r²SCAN+D3(BJ) predicts that the titanium hafnium selenide TiHf3Se8 (space group P2/m) has a calculated E_gap of 0.3 eV.

HSE06+D3(BJ) gives the neutral S vacancy (site 4 of 5) in TiMo3S5Se3 (space group Cm) (24-atom cell, μi = μi(pure element)) (remark: doubtful: it includes the strain energy of another functional's geometry) an E_f of 4.0 eV.

hybrid DFT (HSE06) gives a substitutional Sc impurity at the Zr site in zirconium silver sulfide Zr2AgS4 (space group I4_1/amd) (1 out of 8) a D(E) averaged from about 0.4 eV below to about 0.4 eV above EF of 0.301 states/eV per atom.

r²SCAN+SOC predicts that BaSrPd2Pb6 (space group Amm2) has a D(E) averaged from about 0.4 eV below to about 0.4 eV above EF of 0.358 states/eV per atom.

DFT (r2SCAN) predicts that Rh2Ni3 (space group Immm) has a formation enthalpy of 0.0 eV atom⁻¹.

hybrid DFT (HSE06) gives the (010) surface of MnFeGe (space group Pmmn) (3.8 Å film) an E_vac − EF of 4.5 eV.

MS1 gives a substitutional Bi impurity at the Ta site (site 2 of 2) in Ta-W-Mo compound Ta3W4Mo (space group P4/mmm) (1 out of 12) a D(E) averaged from about 0.4 eV below to about 0.4 eV above EF of 0.569 states/eV per atom.

AM05 gives a substitutional Au impurity at the Ni site in Hf-Zr-Ni compound Hf2ZrNi (space group P4/mmm) (1 out of 8) a D(E) averaged from about 0.4 eV below to about 0.4 eV above EF of 0.963 states/eV per atom.